{"compound": "gas-phase ion-pair formation e⁻ + Ti(SMe)4 → Ti(SMe)3⁺ + SMe⁻ + e⁻", "method": "ωB97M-V//ωB97X-D3(BJ)", "remark": "not checked against measurements", "thermochemical onset at 0 K [eV]": 8.08}
{"compound": "hydroxylated (-111) surface of monoclinic HfO2 with 2.3 terminal and 2.3 bridging OH groups per nm²", "system": "F atom (bonded to Si; one of 2 alike) of intact adsorbed SiF4, surface concentration Γ = 0.76 nm⁻²", "method": "PBEsol ΔSCF on r²SCAN+rVV10 geometries", "remark": "its lab check passed, but had no case like this", "EB(F 1s) (adsorbate-free surface E_vac = 0, calibrated to one experimental line) [eV]": 690.52}
{"compound": "O-deficient monoclinic Hf0.5Zr0.5O2 (P21/c) with 1.56% of O sites vacant and uncompensated", "system": "Hf16Zr16O63 SQS supercell, one configuration, matched to the polar phase's (111) plane at 0% biaxial strain, own lowest-energy orientation", "method": "r2SCAN meta-GGA", "remark": "not checked against measurements; the monoclinic phase is strongly distorted", "short lattice constant of the pseudocubic cell [Å]": 5.082, "second-longest pseudocubic lattice parameter [Å]": 5.193, "longest pseudocubic lattice constant [Å]": 5.414}
{"compound": "reaction [PtCl2(H2O)2](aq) ⇌ [PtCl2(OH)(H2O)]⁻(aq) + H⁺(aq)", "method": "ωB97M-V/SMD//B3LYP-D4 with 12 explicit outer waters", "remark": "this method missed its lab check; the method's mean absolute error on like measurements is 1.6 log units", "−log₁₀ Ka (T = 25 °C)": 4.9, "ΔG° of reaction at 25 °C [kJ/mol]": 28.0}